DFT results

## Sc2AlGaSiO8 [Cm]
DFT-PBE results
remark: doubtful: it includes the strain energy of another functional's geometry
energy of mixing from Sc2Ga2SiO8 and Sc2Al2SiO8 in the C2/m structure: 3.297 meV/atom